{"formula": "fcc Ir", "sg": "Fm-3m", "case": "+1.5% biaxial strain in the (110) plane", "xc": "MN12-SX", "density of states within about 0.2 eV of the Fermi level [states/eV per atom]": 0.641, "mean Fermi velocity [10⁵ m/s]": 10.47}
{"formula": "ZrCu2Sn", "sg": "No. 194", "xc": "SOGGA", "density of states within about 0.2 eV of the Fermi level [states/eV per atom]": 0.254}
{"formula": "Si2CGe", "sg": "No. 12", "xc": "HSE06", "remark": "doubtful: a label or description may not fit the structure that was computed", "density of states within about 0.2 eV of the Fermi level [states/eV per atom]": 0.187}
{"formula": "CaO2", "sg": "I41/amd", "xc": "AM05", "remark": "doubtful", "density of states within about 0.2 eV of the Fermi level [states/eV per atom]": 0.391}
{"formula": "Au3Al", "sg": "Immm", "xc": "HSE06", "density of states within about 0.2 eV of the Fermi level [states/eV per atom]": 0.171, "mean Fermi velocity [10⁵ m/s]": 11.32}
{"formula": "CrSi", "sg": "No. 198", "case": "(110)-plane biaxial strain: +3%", "xc": "TPSS", "remark": "doubtful: the average over energy may be far from the value at the Fermi level itself, and can even change the other way", "density of states within about 0.2 eV of the Fermi level [states/eV per atom]": 1.114}
{"formula": "Co2RhAl4", "sg": "No. 166", "xc": "PBEsol", "density of states within about 0.2 eV of the Fermi level [states/eV per atom]": 0.609, "shear modulus (Hill average) [GPa]": 90.64, "Young's modulus (Hill average) [GPa]": 228.8, "elastic constant C11 [GPa]": 299.3, "elastic constant C12 [GPa]": 104.7, "elastic constant C13 [GPa]": 89.33}
{"formula": "Hf5Bi4", "sg": "I4/m", "case": "-1.6% biaxial strain in the (001) plane", "xc": "HSE06", "density of states within about 0.2 eV of the Fermi level [states/eV per atom]": 0.829, "energy relative to the unstrained cell [meV/atom]": 5.129, "mean in-plane stress, positive in tension [GPa]": -1.724}
{"formula": "BaSr2Hg4", "sg": "No. 71", "xc": "PBEsol", "density of states within about 0.2 eV of the Fermi level [states/eV per atom]": 0.759}
{"formula": "La4Ir3Sn", "sg": "Pmm2", "case": "at 3 GPa", "xc": "vdW-DF-cx", "density of states within about 0.2 eV of the Fermi level [states/eV per atom]": 0.616}
{"formula": "Ba3BiO", "sg": "No. 221", "case": "(111)-plane biaxial strain: -1%", "xc": "SCAN", "density of states within about 0.2 eV of the Fermi level [states/eV per atom]": 0.510}
{"formula": "Rb3CrTe4", "sg": "No. 217", "xc": "PBEsol+SOC", "density of states within about 0.2 eV of the Fermi level [states/eV per atom]": 0.584, "largest spin moment on one atom [μB]": 1.651, "largest orbital moment on one atom, in size [μB]": 0.011}
{"formula": "Ge2Ga2Te5", "sg": "No. 164", "case": "(0001)-plane biaxial strain: +1%", "xc": "r2SCAN", "density of states within about 0.2 eV of the Fermi level [states/eV per atom]": 0.318}
{"formula": "FeRu4In5", "sg": "No. 123", "case": "at p = 2.5 GPa", "xc": "AM05", "density of states within about 0.2 eV of the Fermi level [states/eV per atom]": 1.105, "spin polarisation near the Fermi level [%]": -27.16, "largest spin moment on one atom [μB]": 2.081}
{"formula": "MnCu4S5", "sg": "I-4", "case": "-2% biaxial strain in the (001) plane", "xc": "r2SCAN", "density of states within about 0.2 eV of the Fermi level [states/eV per atom]": 0.514, "spin polarisation near the Fermi level [%]": 30.63, "largest spin moment on one atom [μB]": 2.488}
{"formula": "CrFe3", "sg": "No. 123", "xc": "PBEsol", "density of states within about 0.2 eV of the Fermi level [states/eV per atom]": 1.010, "mean Fermi velocity [10⁵ m/s]": 2.251, "spin polarisation near the Fermi level [%]": 33.76, "largest spin moment on one atom [μB]": 2.478, "energy relative to the R-3m structure [meV/atom]": -3.18}
{"formula": "Y2Hf2Ni3", "sg": "No. 166", "xc": "TM", "density of states within about 0.2 eV of the Fermi level [states/eV per atom]": 0.776}
{"formula": "CdCu2ZnO4", "sg": "No. 25", "case": "lattice fixed to that of MgCu2ZnO4", "xc": "rev-vdW-DF2", "density of states within about 0.2 eV of the Fermi level [states/eV per atom]": 0.363}
{"formula": "Pt3Cu2", "sg": "No. 166", "case": "at p = 20 GPa", "xc": "r2SCAN+SOC", "density of states within about 0.2 eV of the Fermi level [states/eV per atom]": 0.678}
{"formula": "NiPtAl2", "sg": "No. 123", "case": "+3% shear, axes [100] and [001]", "xc": "vdW-DF2", "density of states within about 0.2 eV of the Fermi level [states/eV per atom]": 0.430, "mean Fermi velocity [10⁵ m/s]": 6.667, "energy relative to the unstrained cell [meV/atom]": 2.755, "shear stress [GPa]": 2.058}
{"formula": "BaCa2Sn", "sg": "No. 63", "xc": "AM05", "density of states within about 0.2 eV of the Fermi level [states/eV per atom]": 0.605}
{"formula": "NbHgI4", "sg": "No. 12", "xc": "r2SCAN+D3(BJ)", "density of states within about 0.2 eV of the Fermi level [states/eV per atom]": 0.437}
{"formula": "UPtSn", "sg": "No. 189", "case": "+0.5% axial strain in the [1-100] direction", "xc": "LDA", "density of states within about 0.2 eV of the Fermi level [states/eV per atom]": 2.603, "spin polarisation near the Fermi level [%]": 71.73, "largest spin moment on one atom [μB]": 2.162}
{"formula": "Sr2Ca3Ir2", "sg": "No. 12", "xc": "LDA", "density of states within about 0.2 eV of the Fermi level [states/eV per atom]": 0.447}